At the r2SCAN+D3(BJ) level, C₄Br₂F₆Te in C2/c (under 1.5 GPa pressure) (remark: doubtful) shows a mean electron mass of 3.03 electron masses.